crystal & space group & case & method & remark & result \\
\hline
F_O in a-InGaZnO$_4$ (cooling rate 270 K/ps) & - & O site with bonds of 1.90 Å to Ga, 1.98 and 2.05 Å to Zn and 2.19 Å to In before substitution & DD-PBE0 & a learned potential made the glass; not checked against measurements; one site in one model & Fermi level, counted upwards from the conduction band minimum, at which the ion takes two electrons and parts into a neutral O vacancy and a distant ion (charge +1) 0.26 eV \\
GeCl$_4$ precursor or reactant on an unpassivated monoclinic HfO$_2$($\bar{1}$11) surface & - & not dissociated, surface concentration 0.76E14 cm-2 & ωB97M-V//r2SCAN+rVV10 & not checked against measurements; at best metastable, as a reacted form is lower in r2SCAN+rVV10 & adsorption energy (negative if bound) -1.91 eV \\
H/Si(111) & - & reaction Cl(g) + H* → HCl(g) (abstraction by a radical) at a surface Si atom, cell area 1.15 nm² & HSE06-D3(BJ)//r2SCAN+rVV10 with a CCSD(T) cluster correction & r2SCAN+rVV10 missed its lab check on barriers; a lower path may exist; a state is metallic, and so sensitive to the k-mesh; its electronic state is in doubt; other bonds change too & transition-state energy (relative to the separated reactants) -0.38 eV; reverse barrier (from the adsorbed products) 0.72 eV \\
wurtzite AlN co-doped with Zn (16.7% of cation sites) and Ti (16.7% of cation sites) & - & uniform switching path through layered-hexagonal, (0001) film, ε$_{biax}$ = +2%, one quasirandom Al$_{32}$Zn$_8$Ti$_8$N$_{48}$ cell & LDA & not checked against measurements & switching barrier 166.5 meV per formula unit; energy of the reversed state relative to the start, with the dopants left in place -2.6 meV per formula unit \\
interstitial H in amorphous In-Sn-O with an In/Sn atomic ratio of 5/1 & - & - & DD-PBE0 & a learned potential made the glass; not checked against measurements; some of its traps are shallow in r2SCAN, and may ionise in a larger cell & standard deviation over sites of the transition level (+1/-1) 0.29 eV; standard deviation over sites of the transition level (+1/-1, after any downhill hop at each charge) 0.29 eV \\
alpha-cristobalite SiO$_2$ (101) surface carrying 4.9 × 10¹⁴ single silanols/cm² & - & band of the Si-O stretch of OH bonded to Si (mixed with the bend of OH bonded to Si; motion of the slab's own bonds; one mode per cell) at the reacting site after the step O-HfCl3* + H → O-HfCl2* + HCl (earlier: HfCl4 binds at O-H and loses Cl as HCl), 1.6 nm² surface cell & r2SCAN+rVV10 & the product may have lower forms & mean length of the stretching bonds 1.639 Å; Cartesian force constant between the bond's two atoms (along the bond) 25.0 eV/Å² \\
the reaction CH3OH* → CH3O* + H* on Ru(0001) precovered with 2.9 PF3 per nm² & - & 1.02 nm² cell & harmonic transition-state theory on rev-vdW-DF2 & this method missed its lab check on clean surfaces' barriers; any barrier to entering the layer is left out & log10 of the reaction probability per collision from the gas (300 °C, if the layer doesn't block it) -1.9 \\
Si$_2$H$_6$* dissociation to 2 SiH$_3$* on the Mo(110) surface covered with 1.7 (CH$_3$)$_3$CN per nm² & - & supercell area of 1.75 nm² & harmonic transition-state theory on rev-vdW-DF2 & this method missed its lab check on clean surfaces' barriers; an adsorbed state may be short-lived; the path may rise further; only an estimate, as no saddle converged; further bonds break past the saddle & log10 of the backward rate constant in s⁻¹ (300 °C, per site at unit coverages) -28.1 \\
wurtzite GaN & P6$_3$mc, hexagonal & In$_{\mathrm{Ga}}$–Mn$_{\mathrm{Ga}}$ center, charge +2, spin 1, about C1 symmetry, nucleus: Ga with 4 N at 1.92 to 2.03 Å, 3.19 Å from the atom with the most spin & DD-PBE0 on HSE06 geometries & the isotropic part lacks core polarization & isotropic ⁶⁹Ga hyperfine coupling a 23.5 MHz; axial ⁶⁹Ga hyperfine coupling b (A∥ = a + 2b) 1.91 MHz \\
beta-N$_4$Si$_3$ & P6$_3$/m, hexagonal & Tc$_{\mathrm{Si}}$ center, total spin moment of 1 μB in the -2 charge state and 0 μB in the -3 charge state, with a metastable structure in the -3 charge state & r²SCAN & one charge is never the lowest (negative U); one charge would lose its carrier to a band & mass-weighted displacement ΔQ between the charge states (-2/-3) 3.09 amu^½ Å; largest displacement of an atom between the charge states (-2/-3) 0.28 Å \\
wurtzite AlN & P6$_3$mc, hexagonal & Zr$_{\mathrm{Al}}$–Zr$_{\mathrm{Al}}$ center, charge +1, spin 1/2, about Cs symmetry, nucleus: Al with 4 N at 1.86 to 1.91 Å, 3.11 Å from the atom with the most spin & r2SCAN on HSE06 geometries & - & quadrupole coupling eQVzz/h of ²⁷Al -3.46 MHz; net spin on the atom (in its Voronoi cell) 0.058 electrons \\
Ir(cyclo[CCH$_2$CH$_2$CHCHCH$_2$CH$_2$CH])(methylcyclopentadienyl)* → Ir(methylcyclopentadienyl)* + cyclo[CCH$_2$CH$_2$CHCHCH$_2$CH$_2$CH]* on the Ir(100) surface & - & - & harmonic transition-state theory on r2SCAN+rVV10//rev-vdW-DF2 & the same calculation in rev-vdW-DF2 missed its lab check on barriers; a much lower path may exist; no saddle, and the path may rise further & log10 of the backward rate constant in s⁻¹ (300 °C, per site at unit coverages) -1.6 \\
amorphous indium gallium zinc oxide with an atomic ratio of In:Ga:Zn = 1:3:2 & - & O atom (bonded to 3 Ga; 2.72 Å from the defect) at an O vacancy holding two H (charge +2; as one H on metal and a hydroxyl; the missing O was bonded to 1 Ga and 3 Zn; nearest metals Zn at 1.8 Å, Zn at 1.9 Å, Ga at 2.2 Å, Zn at 2.9 Å and Ga at 3.3 Å) & LAK on r2SCAN geometries & such values missed their lab check; a learned potential made the glass & quadrupole coupling C_Q of ¹⁷O 4.02 MHz \\
4H-SiC(000$\bar{1}$) with a full H monolayer on the surface C atoms, after 12.2 nm⁻² of the H have been replaced by F & - & 0.98 nm² supercell & r2SCAN+rVV10 & a rebuilt layer, which a real surface needn't reach; on the hexagonally stacked one of this polytype's two terraces; this method missed its lab check on level shifts & highest occupied level of the slab's upper half (relative to vacuum) -7.25 eV; lowest unoccupied level of the slab's upper half (relative to vacuum) -5.51 eV \\
first transition state in the aqueous acid hydrolysis of the In-As bond of In(OH)$_2$(H$_2$O)-AsH$_2$ (a cluster model of InAs) with H$_3$O⁺ & - & 3 further explicit waters, etchant at 1 mol/L, hydrolysis; at this point: 3 H transfers & ωB97M-V/SMD//B3LYP-D4 & - & intrinsic atomic orbital charge on the leaving As 0.06 e \\
amorphous In-Zn oxide (In:Zn = 1:5) & - & O atom (neighbours Zn at 1.94 Å (which has 4 O), Zn at 1.99 Å (4 O), Zn at 2.10 Å (5 O), In at 2.15 Å (6 O); 3.1 Å from the defect) at an O vacancy (charge +2; the missing O was bonded to 4 Zn; nearest metals Zn at 2.2 Å, Zn at 2.2 Å, Zn at 2.3 Å, Zn at 2.6 Å and In at 2.9 Å), 1 eV broadening, energy scale calibrated to ZnO's measured peak & LAK with a full core hole on r2SCAN geometries & not checked against measurements; a learned potential made the glass & peak cross-section of the O K-edge absorption (1st of 2 peaks) 0.95 Mb; peak cross-section of the O K-edge absorption (2nd of 2 peaks) 0.64 Mb \\
h-BN & - & B$_{\mathrm{N}}$–Mg$_{\mathrm{B}}$ center, at the measured lattice, charge +2, spin 1/2, about Cs symmetry, nucleus: Mg with 3 N at 2.15 to 2.18 Å and 1 B at 2.28 Å, part of the defect, 2.28 Å from the atom with the most spin & DD-PBE0 on HSE06 geometries & the sign means little, as η is near 1 & quadrupole coupling eQVzz/h of ²⁵Mg 11.6 MHz \\
the aqueous reaction H3PO4 + Si(OH)3(OSiF(OH)2) → Si(OH)3(OP(O)(OH)2) + SiF(OH)3 & - & undissociated molecules at 1 mol/L in pure water, no explicit solvent & LC-ωPBE-D3(BJ)/SMD//B3LYP-D4 & checked against only a few measurements & Gibbs energy of reaction at 25 °C 9.2 kJ/mol \\
amorphous indium gallium zinc oxide with an atomic ratio of In:Ga:Zn = 10:1:1 & - & O atom (bonded to 4 In; 3.62 Å from the defect) at interstitial H (charge -1; as a hydroxyl; nearest metals Ga at 2.7 Å, Zn at 2.7 Å, In at 2.8 Å, In at 3.0 Å and In at 3.2 Å) & r²SCAN & not checked against measurements; a learned potential made the glass; it may ionize in a larger cell; metals trap two of the electrons, and in HSE06 such forms are almost never as stable as charge +1; includes a lasting rearrangement of the glass; without the cell's charged background, about 0.2 eV higher per unit of positive charge; with the core hole its sign may differ & initial-state O 1s binding-energy shift (relative to its element's mean in the defect-free film) 0.20 eV; initial-state O 1s binding-energy shift (relative to the same atom without the defect) 0.45 eV \\
amorphous In-Ga-Zn oxide (In:Ga:Zn = 5:1:6) & - & O atom (bonded to 3 In and 1 Zn; 3.26 Å from the defect) at an O vacancy holding one H (charge -1; as H on metal; the missing O was bonded to 3 In and 1 Zn; nearest metals Zn at 1.7 Å, In at 1.9 Å, In at 2.7 Å, Zn at 3.1 Å and In at 3.2 Å) & r²SCAN & not checked against measurements; a learned potential made the glass; metals trap two of the electrons, and in HSE06 such forms are almost never as stable as charge +1; without the cell's charged background, about 0.2 eV higher per unit of positive charge; with the core hole its sign may differ & initial-state O 1s binding-energy shift (relative to its element's mean in the defect-free film) 0.21 eV; initial-state O 1s binding-energy shift (relative to the same atom without the defect) -0.25 eV \\
reaction Al(N(CH3)2)2(iPr-amd)* → Al(N(CH3)2)2* + iPr-amd* on Al-terminated NiAl(100) & - & iPr-amd: N,N'-diisopropylacetamidinate & optB88-vdW//rev-vdW-DF2 & the same calculation in rev-vdW-DF2 missed its lab check & activation barrier from the adsorbed reactant 0.70 eV; energy of the transition state relative to the gas-phase reactant -2.45 eV \\
clean wurtzite ZnO(10$\bar{1}$0) slab & - & ordered monolayer of the carboxylic acid C19H38O2 (R-COOH → RCOO* + H*, R = octadecyl, H* on a surface anion), areal density 3.98 nm⁻², 2-molecule supercell & optB88-vdW on rev-vdW-DF2 geometries & not checked against measurements & reaction energy per molecule (from the uncoated surface and the gas, negative if favourable) -4.25 eV \\
SiH$_3$N(CH$_3$)$_2$* → N(CH$_3$)$_2$* + SiH$_3$* on tetragonal MoSi$_2$(112) (Si-terminated) with 19.4 Mo/nm² preadsorbed & - & supercell area of 1.24 nm² & optB88-vdW//rev-vdW-DF2 & the same calculation in rev-vdW-DF2 missed its lab check on clean surfaces' barriers; the barrier may be too high, as the path starts above the reactants' lowest state; the surface itself rearranges; the layer rearranges into a higher form than its reference, and a lower one may exist & energy of the transition state relative to the gas-phase reactant -2.19 eV \\
layered hexagonal AlN co-doped with 8.33 cat% Mg and 8.33 cat% Zr, held flat & - & Al$_{40}$Mg$_4$Zr$_4$N$_{48}$ SQS supercell, one configuration, coherent with wurtzite (0001) at 0% biaxial strain & HSE06 on r2SCAN+rVV10 geometries & not checked against measurements & highest filled level relative to the wurtzite film's (aligned at the anions) 1.17 eV; lowest empty level relative to the wurtzite film's (aligned at the anions) 0.17 eV \\
RuTi & Pm$\bar{3}$m, cubic & Rh$_{\mathrm{Ru}}$ center, rich limits from the elemental reference phases or the onset of spontaneous vacancy formation, neglecting secondary compound phases & r²SCAN & not checked against measurements & solution energy (Ru-rich, Rh from bulk Rh) -0.02 eV; solution energy (Ti-rich, Rh from bulk Rh) -1.71 eV \\
beta-Ga$_2$O$_3$ & C2/m, monoclinic & Vac$_{\mathrm{O}}$–Vac$_{\mathrm{O}}$ center, charge +1, spin 1/2, on the O site with 3 Ga at a mean 1.91 Å and the O site with 3 Ga at a mean 1.87 Å, about C1 symmetry, nucleus: O with 4 Ga at 1.91 to 2.08 Å, 4.23 Å from the atom with the most spin & HSE06 & this charge is never the stable one & net p spin on the atom (in its PAW sphere) 0.016 electrons \\
NNb$_2$ & P$\bar{3}$1m, trigonal & Au in solid solution, rich limits from the elemental reference phases or the onset of spontaneous vacancy formation, neglecting secondary compound phases & r²SCAN & not checked against measurements; a lower, disordered structure isn't counted; this route is in doubt & equilibrium activation energy of diffusion as an interstitial, from its most stable site (Nb-rich) 4.44 eV; equilibrium activation energy of diffusion as an interstitial, from its most stable site (N-rich) 6.02 eV \\
surface reaction SiFN(CH$_3$)$_2$_ads → SiN(CH$_3$)$_2$_ads + F_ads on C54-type TiSi$_2$(131) terminated by both Si and Ti atoms (axis convention a < b < c) & - & - & RPBE//rev-vdW-DF2 & - & activation barrier from the adsorbed reactant 0.09 eV \\
B_C substituent at a C dangling-bond site with three Si back-bonds near the Al$_2$O$_3$/4H-SiC(0001) interface & - & d = 1.1 Å into 4H-SiC, interface 2: Al$_2$O$_3$/C-face 4H-SiC(000$\bar{1}$) & HSE06 & one site in one model; shallow levels aren't counted & stable charge with the Fermi level at the VBM of 4H-SiC 1 e; stable charge with the Fermi level at the CBM of 4H-SiC -2 e \\
SiBrCH$_3$* → CH$_3$* + SiBr* on the Si-terminated ZrSi$_2$(021) surface (c < a < b) & - & - & RPBE//rev-vdW-DF2 & not checked against measurements & reaction energy (each species adsorbed separately) -0.52 eV \\
ordered Sc$_{0.125}$Al$_{0.875}$N & Cm, monoclinic & Mn$_{\mathrm{Sc}}$ center, chemically ordered alloy & r2SCAN with HSE06 band edges & less sure for a partly filled d or f shell; the host's gap may be too narrow; this method missed its lab check & transition level above valence band (+2/+1) 1.52 eV; transition level below conduction band (+2/+1) 3.83 eV; transition level above valence band (+1/0) 2.12 eV; transition level below conduction band (+1/0) 3.23 eV; transition level above valence band (0/-1) 2.88 eV; transition level below conduction band (0/-1) 2.47 eV \\
α-Al2O3 & R-3c & Si on Al's site next to Zn on Al's site, in its lowest form at each charge & DD-r2SCAN & the pair may not be bound; not checked against measurements & relaxation volume (charge -2, Fermi level at the valence band top) 14.7 Å³; relaxation volume (charge -2, Fermi level at the conduction band bottom) -1.4 Å³; slope of the formation energy with tensile biaxial strain in the (001) plane (charge -2, Fermi level at the valence band top) -639 meV/%; slope of the formation energy with tensile strain under uniaxial stress along [100] (charge -2, Fermi level at the valence band top, minimum over orientations) -249 meV/%; slope of the formation energy with tensile strain under uniaxial stress along [100] (charge -2, Fermi level at the valence band top, maximum over orientations) -209 meV/% \\